Calculated properties

With r²SCAN, we obtain for Hf6CN5 [P-3m1] (under uniaxial strain of -1% in the [1-100] direction) a theoretical Eg of 0.00 eV. Calculations on SnZrPbSrO6 [I-4] with GGA-PBE (remark: doubtful) yield a hole effective mass (harmonic mean over directions) of 2.000 m₀. Calculations on HgZnSSe [R3m] with LAK yield a volume per atom of 25.5 Å3/atom. Calculations on VWO4 [Cmmm] with CHGNet 0.3.0 (machine-learned potential) (remark: doubtful: it relaxed to a cell whose proportions differ from the given one's by over 8%; without LO-TO splitting) yield a maximum zone-center phonon frequency (no LO-TO splitting) of 613 1/cm. Calculations on copper germanide [P-6m2] (ε_biax = +1.5% in the (0001) plane, all other strains zero) with GGA-PBEsol yield an average nearest-neighbour interatomic distance of 2.561 Å, a distance from copper to the closest atom in its first coordination shell of 2.536 Å and a maximum first-shell bond length around copper of 2.731 Å. With r²SCAN, we obtain for rock-salt NaBr [Fm-3m] a formation energy per atom of -1.91 eV atom⁻¹. Measurements on it find a formation enthalpy of -363.1 kJ/mol. With r²SCAN, we obtain for GeSiCSn [Cm] a volume per atom of 18.3 Å3/atom. Calculations on antimony sulfide [R-3m] with LDA yield a C44 of 39.74 GPa and a Poisson's ratio νH in the Hill approximation of 0.234.